First-principles data

crystal, symmetry, system, functional, remark, result
NaAlPo2, I4/mcm, -, PET-MAD-S 1.6+D3(BJ) (machine-learned potential), -, elastic tensor component C44 13.38 GPa; ν_VRH 0.301
Co3AuN, Pm-3m, -, HSE06, "doubtful: the cells may be in different spin or electronic states, so their differences needn't come from the stated change", highest spin magnetic moment among all atomic sites 1.931 μB
WO3, P63/mcm, "F substituting for O (next to 1 W), 1 in 18", r2SCAN, -, substitutional energy -0.76 eV
TaNi, P4/nmm, -, EAM (force field), without LO-TO splitting, top zone-centre optical mode 232 cm⁻¹
Nb2FeB2, P4/mbm, "Ru substituting for Fe, 1 in 6", PBEsol, -, substitutional energy -0.05 eV
Sr3SeTe2(0 0 1) slab, Immm, 13.8 Å slab, mBEEF, -, ionization potential 4.70 eV
Ca3Pd2Au, Cmmm, -, LDA, -, DOS within ~0.4 eV of EF 0.363 states/eV per atom
Pb4SnSe5, C2/m, "(100) surface, 12.4 Å film", r2SCAN+rVV10, -, ionization potential 4.72 eV
MoCo3Al2, P4/mmm, -, rVV10, -, DOS within ~0.2 eV of EF 0.492 states/eV per atom
Cd7ZnS8, Imm2, "neutral Cd vacancy (site 4 of 4), 32-atom cell, from the pure elements", PBEsol, -, ΔEf 2.65 eV
Zr3Ta4C7, P1, "neutral carbon monovacancy (site 3 of 7), pure-element reservoirs, 42-atom supercell", r2SCAN+SOC, doubtful: it includes the strain energy of another functional's geometry, ΔEf 0.75 eV
ZnN2H4Te, P21, "neutral H vacancy (site 1 of 4), 32-atom cell", r2SCAN, -, theoretical energy of the lowest unoccupied state relative to the highest occupied state 1.177 eV
thortveitite (Sc2Si2O7), C2/m, "rhodium dopant on a scandium site, sublattice concentration 1/8", r2SCAN, doubtful: it includes the strain energy of another functional's geometry, substitutional energy 8.68 eV
Sn4GeSi3, P1, "neutral Sn vacancy (next to 2 Si and 2 Sn), 32-atom cell, from the pure elements", SCAN, doubtful: it includes the strain energy of another functional's geometry, ΔEf 1.53 eV
PtAg2Cu3, R3m, -, PBEsol, -, ΔHf 0.05 eV/atom
Ba2Zn2PAsO, Cm, -, SevenNet-l3i5 (machine-learned potential), without LO-TO splitting, top zone-centre optical mode 258 cm⁻¹
AlBiO4(1 0 0) slab, Cmmm, 6.5 Å slab, HSE06, -, theoretical band gap Eg 0.73 eV
B3AlNAs3, Amm2, -, MACE-MPA-0 (machine-learned potential), -, compression modulus 137 GPa
BaPbCu4O4, I-4m2, -, r2SCAN, doubtful: the cell and its end members may not have kept one structure, "E_mix (ref. BaCu2O2 and PbCu2O2, both I41/amd) -5.328 meV/atom"
CaLa2Cu2O6, I4/mmm, -, MACE-MPA-0 (machine-learned potential), -, softest optical mode frequency at q = 0 (negative if unstable) 34.65 cm⁻¹
MoBiF6, R-3, "neutral molybdenum on the bismuth site, 32-atom supercell", MS-B86bl, -, total magnetic moment per cell 15 μB; highest spin magnetic moment among all atomic sites 2.633 μB
Bi3Se4, R-3m, "bromine dopant on a selenium site (6-fold site), sublattice concentration 1/16", rMS-RPBEl, doubtful: it includes the strain energy of another functional's geometry, substitutional energy 0.63 eV
MoPt9Cu2, P4/mmm, "neutral Pt vacancy (site 3 of 4), 48-atom cell", r2SCAN+D3(BJ), -, DOS within ~0.4 eV of EF 0.897 states/eV per atom
In5Ga3Te8, I4/mmm, "neutral gallium monovacancy (site 2 of 2), pure-element reservoirs, 32-atom supercell", r2SCAN, -, ΔEf -0.03 eV
Sc3Ir2CoSn3, P-62m, "titanium dopant on a scandium site, sublattice concentration 1/9", r2SCAN, -, substitutional energy 0.56 eV
AlB3N4, R3m, -, HSE06, -, theoretical band gap Eg 4.27 eV
SrMg4La5, P4/mmm, "calcium dopant on a lanthanum site (8-fold site), sublattice concentration 1/20", PBEsol, -, substitutional energy 0.06 eV
Rb2CaBr4, C2/m, -, PBEsol, -, S-wave velocity of the polycrystalline material 1.530 km/s; Debye temperature from elastic wave velocities 155.8 K
Ge9Si5, Cm, "neutral silicon monovacancy (site 4 of 5), 42-atom supercell", r2SCAN, "doubtful: the moment doesn't fit the electron count, so bands are partly filled on this k-mesh", total magnetic moment per cell 1.066 μB; highest spin magnetic moment among all atomic sites 0.156 μB
Nb2F5, Im-3m, "neutral native niobium interstitial, 42-atom supercell", MS-PBEl, "doubtful: the average over energy may be far from the value at the Fermi level itself, and can even change the other way", DOS within ~0.4 eV of EF 0.127 states/eV per atom
Ir7Rh2(11-20) slab, P-31m, 9.4 Å slab, r2SCAN+D3(BJ)+SOC, doubtful: it includes the strain energy of another functional's geometry, surface energy σ 3.44 J/m²
ScCoAl5, P4/mmm, "Mn substituting for Co, 1 in 4", PBEsol, -, substitutional energy 1.18 eV